Compound	Case	Functional	Remark	Result
amorphous phase of CaMgSi2O6	one N2 molecule, at one cell's bottleneck, in a ring of 1 Ca, 1 Mg, 3 Si and 5 O atoms, centred 1.49 Å from the nearest atom of the undisturbed glass, closest contact N to O 2.34 Å, at the transition state	r²SCAN+rVV10	a learned potential made the glass; bonds of the glass change; a lower path may be missing	ω_harm of the guest (highest mode, fixed host) 2380 cm-1; 2nd highest harmonic frequency of the guest (host atoms fixed) 380 cm-1; 3rd highest harmonic frequency of the guest (host atoms fixed) 340 cm-1; 4th largest harmonic wavenumber of the guest species with the host immobilized 300 cm-1; 5th largest harmonic wavenumber of the guest species with the host immobilized 240 cm-1
amorphous phase of Y2Si2O7	one H2O molecule, at one cell's lowest site, centred 2.35 Å from the nearest atom of the undisturbed glass, closest contact H to O 1.63 Å, at rest	r²SCAN+rVV10	a learned potential made the glass; for the intact gas, which may also react with the glass	ω_harm of the guest (highest mode, fixed host) 3360 cm-1; 2nd highest harmonic frequency of the guest (host atoms fixed) 2880 cm-1; 3rd highest harmonic frequency of the guest (host atoms fixed) 1640 cm-1; 4th largest harmonic wavenumber of the guest species with the host immobilized 1010 cm-1; 5th largest harmonic wavenumber of the guest species with the host immobilized 920 cm-1; 6th largest harmonic wavenumber of the guest species with the host immobilized 710 cm-1